[one-shot HSE06 on r²SCAN+rVV10 orbitals and geometries] a free-standing (101) film of 6 cation layers cut from anatase (I41/amd) TiO2, 2×1 cell, bare, doped with 1 Zn for Ti and 1 O vacancy per 39 Å² cell, dopants in the outermost cation layer (remark: the same calculation in r2SCAN+rVV10 missed its lab check): zinc segregation energy relative to the mid-slab position, negative values favorable = -1.008 eV per Zn
[r²SCAN on r²SCAN+rVV10 geometries] β-Ga2O3 film (C2/m phase, (100) orientation, free-standing, 6 cation layers), indices on the 12.2×3.0×5.8 Å cell, (2×1) cell, no passivation, 2 Zn_Ga and 1 V_O per 35 Å² supercell, dopants directly beneath the surface cation layer (remark: the same calculation in r2SCAN+rVV10 missed its lab check): zinc segregation energy relative to the mid-slab position, negative values favorable = -0.042 eV per Zn